DFT results

According to r²SCAN, the fluorine–aluminum complex ($\mathrm{F_{O}}$–$\mathrm{Al_{Y}}$) in cubic yttrium sesquioxide (charge -1, C1 symmetry, atom: the defect's F, with 3 Y and 1 O as neighbours) (remark: the structure may be metastable in r2SCAN) has a maximum eigenvalue of the atom's 3×3 on-site Hessian block (all other atoms frozen) of 11.1 eV/Å², a self-force constant along the middle principal axis with the rest of the lattice frozen of 5.02 eV/Å² and a self-force constant along the softest principal axis with the rest of the lattice frozen of 2.26 eV/Å².
At the r²SCAN level, boron incorporated on the carbon sublattice in 4H-carborundum (4H polytype, charge +1, C3v symmetry, atom: the defect's B, with 4 Si as neighbours) (remark: may depend on the cell's size and k-points) shows a maximum eigenvalue of the atom's 3×3 on-site Hessian block (all other atoms frozen) of 23.3 eV/Å², a self-force constant along the middle principal axis with the rest of the lattice frozen of 15.3 eV/Å² and a self-force constant along the softest principal axis with the rest of the lattice frozen of 13.8 eV/Å².